First-principles data

At the SCAN level, CsTlTiF6 in P3m1 (remark: doubtful: it includes the strain energy of another functional's geometry) shows a ΔH_mix relative to Tl2TiF6 (P-3m1) and Cs2TiF6 (P-3m1) of 9.001 meV/atom.